Calculations on gaseous SnH3(OSiMe3)⁻ (doublet, anion of: trihydrido(trimethylsiloxo)tin) with ωB97X-D3(BJ) yield a widest H–Sn–O angle of 164 degrees.